First-principles data

| crystal | theory | electronic contribution to the dielectric constant | measured |
|---|---|---|---|
| ferroelectric lithium metaniobate | DFT-PBEsol | 5.45 | electronic permittivity 4.5 (single crystal, at 1060 nm, square of refractive index at 1.06 um) |
| beta-Bi2Mo2O9 | DFT (LDA) | 5.74 | - |